First-principles data

Compound & Space group & Case & Method & Remark & b(⁹¹Zr) (axial hf coupling, A∥ = a + 2b) [MHz] \\
\hline
monoclinic ZrO2 & P21/c & Ti–C complex (Ti_Zr–C_O), charge +1, spin 1/2, on the O site with 3 Zr at a mean 2.09 Å, about C1 symmetry, nucleus: Zr with 6 O at 2.04 to 2.28 Å and 1 C at 2.69 Å, 2.69 Å from the atom with the most spin & DD-PBE0 on HSE06 geometries & hardly checked against measurements for such a metal; this charge is never the stable one; the isotropic part lacks core polarization & -2.14 \\